Calculated properties

Compound & System & Method & Remark & Calculated centroid of the lowest majority-spin in-gap impurity band above the VBM [eV] & Calculated bottom of the lowest-lying majority-spin impurity band within the bandgap, relative to the VBM [eV] & Calculated top of the lowest majority-spin impurity band in the gap above the valence band edge [eV] & Occupation of the lowest in-gap majority-spin impurity band [%] & Localisation on the C atom of the lowest majority-spin in-gap impurity band [%] & Localisation on the atoms neighbouring C of the lowest majority-spin in-gap impurity band [%] \\
\hline
C-substituted AlN (P63mc, Al-site dopant fraction 1.39%, dopant density 6.7×10²⁰ cm⁻³) & periodic array of neutral dopants, at the undoped r2SCAN lattice, site symmetry m, no spin-orbit coupling & LAK on r2SCAN geometries & not checked against measurements; another form is close in energy, and other methods may prefer it & 1.02 & 1.01 & 1.03 & 100 & 1 & 69 \\